Calculated properties

crystal & symmetry & case & functional & remark & result \\
\hline
single gas-phase pair of neutral Li and Re atoms & - & best candidate found for the electronic ground state & scalar-relativistic r2SCAN & - & energy of the next electron configuration found above the lowest (0.9 Å apart) 0.93 eV; energy of the next electron configuration found above the lowest (1 Å apart) 0.94 eV; energy of the next electron configuration found above the lowest (1.1 Å apart) 0.86 eV; energy of the next electron configuration found above the lowest (1.2 Å apart) 0.89 eV; energy of the next electron configuration found above the lowest (1.3 Å apart) 0.76 eV; energy of the next electron configuration found above the lowest (1.4 Å apart) 0.35 eV \\
amorphous TiO2 with 4.1 OH per nm² & - & reaction O-H* + RuCpEt(CO)2 → O-Ru(C5H5)(CO)2* + C2H6 (RuCpEt(CO)2 = dicarbonyl(cyclopentadienyl)(ethyl)ruthenium), 1.46 nm² cell & ωB97M-V//r2SCAN+rVV10 & r2SCAN+rVV10 missed its lab check on barriers; one patch of a glass that a learned potential made & activation barrier (from the adsorbed state) 1.14 eV; transition-state energy (relative to the separated reactants) 0.10 eV \\
CoCp2 adsorbed on amorphous SiO2 with 4.1 OH per nm² & - & molecular adsorption, coverage 0.69 nm⁻² & r2SCAN+rVV10 & one small patch, and a learned potential made the glass; the surface is metastable, as it has a lower form & shortest nonbonded distance from adsorbate C to surface H 2.17 Å; largest change in Co-C bond length on adsorption 0.069 Å; largest change in C-C bond length on adsorption 0.037 Å \\
Ru(0001) + (2×2)-O_hcp at θ = 1/4 & - & reaction Ru(EtCp)2 → Ru(EtCp)* + EtCp* (Ru(EtCp)2 = bis(ethylcyclopentadienyl)ruthenium), 1.01 nm² slab cell, gas phase at 10 Pa & transition-state theory on rev-vdW-DF2//r2SCAN+rVV10 & this method missed its lab check on sticking probabilities; a structure isn't fully relaxed; crowded by its periodic images; the saddle may be that of another motion; with estimated vibrations & log10 of the rate constant of the reaction from the adsorbed state in s⁻¹ (250 °C) -2.4 \\
amorphous InGaZnO4 of low density (4.75 g/cm³) & - & O atom (bonded to 2 In and 1 Ga at 1.86 to 2.05 Å), defect-free, quenched sample 7 & r2SCAN with semicore states & such values missed their lab check; a learned potential made the glass & quadrupole coupling C_Q of ¹⁷O 5.58 MHz \\
amorphous In-Ga-Zn oxide (In:Ga:Zn = 3:1:1) & - & O atom (bonded to 2 In and 2 Zn; 3.10 Å from the defect) at an O vacancy (charge 0; the missing O was bonded to 3 In; nearest metals In at 1.7 Å, In at 1.8 Å, In at 2.2 Å, In at 3.2 Å and Ga at 3.6 Å) & r2SCAN & not checked against measurements; a learned potential made the glass; with the core hole its sign may differ & initial-state O 1s binding-energy shift (relative to its element's mean in the defect-free film) -0.33 eV; initial-state O 1s binding-energy shift (relative to the same atom without the defect) -0.08 eV \\
Be-doped tetragonal (P42/nmc) Hf₀.₅Zr₀.₅O₂ with Be on 3.12% of cation sites and compensating vacancies on 1.56% of O sites & - & stress-free, Zr₁₆Hf₁₅BeO₆₃ SQS supercell, one configuration & HSE06 on r2SCAN+rVV10 geometries & not checked against measurements & highest filled level relative to the polar Pca21 phase's (aligned at the anions) -0.08 eV; lowest empty level relative to the polar Pca21 phase's (aligned at the anions) 0.20 eV \\
SiClI2 adsorbed on Si-terminated PtSi(011) (axes b < a < c) & - & - & rev-vdW-DF2 & a bond is so stretched that an adsorbate may be little more than its pieces & shortest bond from adsorbate Cl to surface Si 2.16 Å; shortest bond from adsorbate Si to surface Pt 2.40 Å; shortest bond from adsorbate I to surface Si 2.53 Å; Cl-Si bond length within the adsorbate 2.71 Å; Si-I bond length within the adsorbate 2.92 Å \\
ruthenium monosilicide & Pm3̄m, #221 & freestanding 0.73-nm-thick (100)-oriented thin film, 5 atomic layers thick, Si-terminated top and bottom, current in the [011] direction at 300 K & RPBE on rescaled r2SCAN geometries & not checked against measurements & ballistic conductance per width (Fermi level shifted by -0.2 eV) 7.61 G₀/nm; ballistic conductance per width (Fermi level shifted by -0.1 eV) 8.20 G₀/nm; ballistic conductance per width (Fermi level shifted by +0.1 eV) 7.50 G₀/nm; ballistic conductance per width (Fermi level shifted by +0.2 eV) 7.07 G₀/nm \\
unsupported c-HfO₂(111) film (P4̄3m, 5 cation layers) & - & at +1.5% biaxial strain, bare, held to its symmetry & PBEsol on r2SCAN+rVV10 geometries & not checked against measurements; keeps its phase only while its symmetry is held & surface energy (mean of both faces, relative to the equally strained crystal) 1.30 J/m2; energy relative to the bulk monoclinic (P21/c) phase without strain 539.2 meV per cation; vacuum level at the polarization's positive face minus that at its negative face 0.05 eV \\
reaction Si2H6* → 2 SiH3* on Si-terminated tetragonal MoSi2(112) precovered with 16.9 Si per nm² & - & in-plane cell area 1.24 nm² & r2SCAN+rVV10//rev-vdW-DF2 & the same calculation in rev-vdW-DF2 missed its lab check on clean surfaces' barriers; the layer has a lower arrangement that the search missed; the surface itself rearranges; counts from the reactant's rearranged layer & energy of the transition state relative to the gas-phase reactant 0.41 eV; energy of the transition state less that on the clean surface, both relative to the gas 0.26 eV \\
gaseous Fe(dmamp)2 & - & dmamp: 1-dimethylamino-2-methyl-2-propoxo & PBE0-D3(BJ) & a ground state's spin is unsure & dipole moment 2.40 D; HOMO energy -5.04 eV; computed HOMO-LUMO gap 4.72 eV; zero-point energy 1049.4 kJ/mol; standard entropy at 298 K 635 J/(mol K); harmonic wavenumber of the strongest infrared band 3006 cm-1 \\
otherwise H-covered Si(001)-2×1 with unrebonded SB steps & - & reaction Si2H6(g) → SiH3* + SiH3* (dissociative adsorption) at two neighbouring atoms of a step's edge (bare Si and bare Si), 4.73 nm² cell & rev-vdW-DF2//r2SCAN+rVV10 & r2SCAN+rVV10 missed its lab check on barriers; a spin crossing wasn't calculated; its electronic state is in doubt & activation barrier (from the adsorbed state) 0.53 eV; transition-state energy (relative to the separated reactants) 0.14 eV; reverse barrier 2.57 eV; overall barrier (largest rise from any state to a later one) 0.53 eV \\
gas-phase reaction In(NMe2)(OH)2 → In(OH)2 + NMe2 & - & - & PBE0-D3(BJ) & not checked against measurements & bond dissociation enthalpy at 298 K 205.5 kJ/mol; reaction entropy at 298 K and 1 bar 172 J/(mol K) \\
the reaction AlH2(Me-amd)* → AlH2* + Me-amd* on Al-terminated RuAl(100) & - & Me-amd: N,N'-dimethylacetamidinate & r2SCAN+rVV10//rev-vdW-DF2 & the same calculation in rev-vdW-DF2 missed its lab check; the saddle is mainly another motion than the bond's breaking & activation barrier from the adsorbed reactant 0.66 eV; energy of the transition state relative to the gas-phase reactant -2.07 eV \\
a-Ga₂O₃ & - & O atom (bonded to 4 Ga; 2.63 Å from the defect) at interstitial H (charge -1; as H on metal; nearest metals Ga at 1.6 Å, Ga at 2.4 Å, Ga at 2.6 Å, Ga at 2.9 Å and Ga at 2.9 Å) & r2SCAN & such values missed their lab check; a learned potential made the glass; the structure isn't a minimum in HSE06; usually not the lowest form at this charge; the sign means little, as η is near 1 & quadrupole coupling C_Q of ¹⁷O -2.92 MHz; field-gradient asymmetry η 0.90 \\
noncentrosymmetric orthorhombic Pca2₁ polymorph of Hf₀.₅Zr₀.₅O₂ & - & (011) thin film under -1% biaxial strain, one quasirandom Hf₁₆Zr₁₆O₆₄ supercell & r2SCAN & not checked against measurements & lattice constant a 5.214 Å; lattice constant b 5.052 Å; lattice constant c 5.072 Å \\
rock-salt ScP & Fm-3m & - & rev-vdW-DF2 & - & shortest P-Sc distance 2.645 Å \\
Ni2Si & Pnma & jump of one host Si atom into a neighboring Si vacancy, 3.11 Å jump with fractional vector -0.5, 0, 0.27 & r2SCAN + a wind-force scattering model & this method missed its lab check; may depend on the cell's size; its sign is often wrong in transition metals & electron-wind coefficient K, the wind's effective charge times the resistivity (negative if pushed along the electron flow) (current along the jump) 120 μΩ cm; electron-wind coefficient K, the wind's effective charge times the resistivity (negative if pushed along the electron flow) (current along a) 62 μΩ cm; electron-wind coefficient K, the wind's effective charge times the resistivity (negative if pushed along the electron flow) (current along c) 217 μΩ cm \\
antipolar orthorhombic (Pbca) HfO₂ co-doped with 6.25 cat.% Al and 6.25 cat.% Nb & - & stress-free, Hf₂₈Al₂Nb₂O₆₄ SQS supercell, one configuration & HSE06 on r2SCAN+rVV10 geometries & not checked against measurements & highest filled level relative to the polar Pca21 phase's (aligned at the anions) -0.06 eV; lowest empty level relative to the polar Pca21 phase's (aligned at the anions) -0.15 eV \\
Mg and Nb co-doped wurtzite GaN (8.33% and 4.17% of cation sites, respectively) & - & stress-free, Ga₄₂Mg₄Nb₂N₄₈ SQS supercell, one configuration & LDA & not checked against measurements & lattice constant a 3.179 Å; lattice constant c 5.156 Å \\
S substituting for Al at the Σ9 (221)[11̄0] symmetric tilt grain boundary in CsCl-type NiAl & - & area per solute atom of 0.74 nm² & r2SCAN & not checked against measurements; the cut leaves faces that lie above the crystal's plain ones & Rice-Wang change in the work of separation per solute atom (negative if embrittling) (solute at its most stable site on either fracture surface) -2.19 eV; change in the work of separation per area (solute at its most stable site on either fracture surface) -0.48 J/m²; free-surface segregation energy from a substitutional site in bulk NiAl (negative if bound) (solute at its most stable site on either fracture surface) -3.86 eV \\
wurtzite zinc monoxide & P6₃mc, #186 & zinc monovacancy, charge -1, spin 1/2, about Cs symmetry, nucleus: Zn with 4 O at 1.94 to 2.00 Å, 2.0 Å from the atom with the most spin, mean of 2 alike & r2SCAN on HSE06 geometries & the isotropic part lacks core polarization & isotropic ⁶⁷Zn hyperfine coupling a -18.0 MHz; axial ⁶⁷Zn hyperfine coupling b (A∥ = a + 2b) -1.92 MHz \\
SiO₂ on strained Si₀.₅Ge₀.₅(001) lattice-matched in plane to Si & - & O atom (bonded to 2 Si at 1.60 Å with an angle of 164°; 5.5 Å from the defect's centre; 3.6 Å into the amorphous SiO2 from the interface) at interstitial H (charge +1; 4.8 Å into the amorphous SiO2 from the interface) in a stack & HSE06 ΔSCF & atoms' shifts narrowly missed their lab check; one small model of the interface; the alloy is an ordered stand-in & core-level O 1s binding-energy shift (relative to the same atom without the defect) 0.53 eV \\
zinc-blende carborundum & - & hydrogen in an interstitial position next to a silicon monovacancy, 3C polytype, charge 0, spin 3/2, about C3v symmetry, nucleus: C with 4 Si at 1.88 to 1.89 Å, 2.91 Å from the atom with the most spin, mean of 6 alike & HSE06 & a state with opposed spins is lower; not HSE06's ground state & isotropic ¹³C hyperfine coupling a 6.03 MHz; axial ¹³C hyperfine coupling b (A∥ = a + 2b) 1.56 MHz; net spin on the atom (in its Voronoi cell) 0.041 electrons; net s spin on the atom (in its PAW sphere) 0.003 electrons; net p spin on the atom (in its PAW sphere) 0.023 electrons \\
gas-phase dissociative attachment (e + TaCl₄(NSi₂H₆) → NSi₂H₆⁻ + TaCl₄) & - & - & r2SCAN-D4//ωB97X-D3(BJ) & not checked against measurements & thermochemical threshold energy at 0 K 0.92 eV \\
IrO(CH₂CHCH₂)* dissociation to Ir(CH₂CHCH₂)* + O* at the (111) surface of iridium & - & - & harmonic transition-state theory on RPBE//rev-vdW-DF2 & - & log10 of the forward rate constant in s⁻¹ (200 °C) 9.7; log10 of the forward rate constant in s⁻¹ (300 °C) 10.3; log10 of the forward rate constant in s⁻¹ (400 °C) 10.8; log10 of the backward rate constant in s⁻¹ (300 °C, per site at unit coverages) 6.9 \\
H₂PO₄⁻ attack on a Si(OSiH₃)F₂-OSiH₃ cluster representing SiO₂ with Si–O bond rupture in aqueous medium & - & +3 explicit H2O, 1 M etchant, associative route, 2nd alternative to the lowest route found & r2SCAN-D4/SMD//B3LYP-D4 & this method missed its lab check & Gibbs energy barrier at 25 °C (largest rise from the reactants or any minimum reached first) 41.3 kJ/mol \\
hcp Ru(0001) under a monolayer of hexagonal BN & - & 101 Å² surface cell & r2SCAN & not checked against measurements & fraction of reflected electrons that keep their in-plane wavevector 1; fraction of electrons reflected into another band 0.13 \\
copper dialuminide & I4/mcm, #140 & bound Ar–vacancy pair, with the vacancy on the Al site,, Ar next to 11 Al and 4 Cu, including the vacancy's formation, Ar taken from Ar gas, removed Al referred to the pure element & r2SCAN+rVV10 on rescaled r2SCAN geometries & not checked against measurements & solution energy (without zero-point energy) 4.91 eV; solution energy (with zero-point energy from r2SCAN) 4.94 eV \\
amorphous oxide with a metal composition of In:Ga:Zn = 1:4:1 & - & In atom (bonded to 5 O at 2.03 to 2.35 Å), non-defective cell, melt-quench realization 2 & LAK on r2SCAN geometries & such values missed their lab check, which had only other elements; a learned potential made the glass & quadrupole coupling C_Q of ¹¹⁵In -300 MHz \\
gas-phase proton-transfer reaction Rh(CH₂CHCH₂)₃ + HCl → Rh(CH₂CHCH₂)₂Cl + CH₃CHCH₂ & - & - & ωB97X-D3(BJ) & - & Rh-C distance (reacting bond in the first reactant) 2.13 Å; Rh-C Mayer bond order (reacting bond in the first reactant) 1.77; Hirshfeld charge on the Rh in the first reactant 0.39 e; H-Cl distance (reacting bond in the second reactant) 1.28 Å; H-Cl Mayer bond order (reacting bond in the second reactant) 0.99 \\